DFT results

cubic InP (indium(III) phosphide) (space group F-43m), substitutional O on the P site at the In-core undissociated 60° dislocation, Burgers vector 1/2⟨110⟩, line along ⟨110⟩, glide plane (111), core structure: glide set, with a 5/7 ring and a single period, one defect per 16.7 Å of line by HSE06 on r2SCAN geometries (remark: not checked against measurements) => most stable charge state (at the core, Fermi level at mid-gap) 1 e, most stable charge state (in the bulk, Fermi level at mid-gap) 1 e, transition level above the bulk valence band (+1/0, in the bulk) 1.14 eV
cubic GaAs (gallium(III) arsenide) (space group F-43m), O_As at the As core of the Frank partial bounding an intrinsic stacking fault, Burgers vector 1/3⟨111⟩, line along ⟨110⟩, fault plane (111), lowest core structure found, one defect per 16.0 Å of line by HSE06 on r2SCAN geometries (remark: not checked against measurements) => most stable charge state (at the core, Fermi level at mid-gap) 1 e, most stable charge state (in the bulk, Fermi level at mid-gap) 1 e, transition level above the bulk valence band (+1/-1, in the bulk) 0.97 eV